Simulation summary

## GdMnO3 (Pnma), (100) surface, 11.1 Å film
DFT (PBEsol) results
remark: not the ground state
E_vac − E_F: 3.94 eV